thorium copper phosphide ThCu2P2 (space group P-3m1, #164), (11-20) slab, 4.0-Å-thick slab by GGA-PBEsol → conduction band minimum below the vacuum level 3.00 eV
Ag3AuIn8 intermetallic (space group Ibam, #72) by r2SCAN meta-GGA → density 8.881 g cm⁻³, mean nearest-neighbour distance 2.914 angstrom, mean nearest-neighbour (NN) distance of silver for a coordination number of 10 2.944 angstrom
yttrium oxide Y4O3 (space group Fmmm, #69) by GGA-PBEsol (remark: doubtful: it relaxed to a cell whose proportions differ from the given one's by over 8%) → mean atomic volume 15.9 Å3/atom
lanthanum nickel silicide LaNi6Si4 (space group P-6m2, #187) by DFT-LDA → electronic DOS in a window of about ±0.4 eV centered on the Fermi energy 0.572 states/eV per atom
CaY2Zn2 intermetallic (space group P4/mbm, #127), (101) slab, 11.8-Å-thick slab by HSE06 hybrid DFT → electronic DOS in a window of about ±0.2 eV centered on the Fermi energy 0.848 states/eV per atom
ordered Si0.5Ge0.125Sn0.375 (space group Cmm2, #35), neutral Va_Sn (next to 2 Si and 2 Sn), simulation box of 32 atoms by r2SCAN meta-GGA → average outward displacement of the defect's nearest neighbors -0.345 angstrom, displacement d_max of the most displaced host atom 0.575 angstrom
cesium silver chloride CsAgCl2 (space group P4/nmm, #129), (100) slab, 5.0-Å-thick slab by HSE06 hybrid DFT → ionization potential 6.63 eV
Ti3VSi2Ge2 (space group Pmmm, #47) by HSE06 hybrid DFT → electronic DOS in a window of about ±0.4 eV centered on the Fermi energy 0.401 states/eV per atom
NiAs-type niobium(II) sulfide(10-10) surface, 14.1-Å-thick slab by mBEEF (remark: doubtful: it includes the strain energy of another functional's geometry) → γ_surf 0.66 J m⁻²
dinickel boride(110) surface (space group Fm-3m, #225), 8.5-Å-thick slab by GGA-PBEsol → electronic DOS in a window of about ±0.2 eV centered on the Fermi energy 0.439 states/eV per atom
rhenium chromium oxide ReCr2O6 (space group P4_2/mnm, #136), (100) slab, 4.5-Å-thick slab by HSE06 hybrid DFT → largest local spin magnetic moment μ_spin 2.498 μB
PtAgBi2 intermetallic (space group P-3m1, #164), (10-10) slab, 11.5-Å-thick slab by optB88-vdW → work function 4.22 eV
SrAu2Al2 intermetallic (space group P4/nmm, #129), neutral Va_Sr, 40-atom simulation cell, with respect to the elemental phases by r2SCAN meta-GGA → defect formation enthalpy ΔH_f 3.48 eV
ZrPdIn5 intermetallic (space group P4/mmm, #123) by HSE06 hybrid DFT → C33 125.4 GPa, C44 21.30 GPa, ν_H 0.368
magnesium bismuth oxide MgBi4O8 (space group P-1, #2), F_O (next to 3 Bi), substituted fraction x = 1/16 by GGA-PBEsol (remark: doubtful: the moment doesn't fit the electron count, so bands are partly filled on this k-mesh) → net magnetic moment of the simulation cell (spin only) 0.555 μB, largest local spin magnetic moment μ_spin 0.098 μB
Sr3VSi2O8 (space group P-3m1, #164) by CAM-B3LYP → calculated largest E_g near the Fermi energy 6.610 eV, calculated energy gap between occupied and unoccupied states 6.610 eV, largest local spin magnetic moment μ_spin 2.400 μB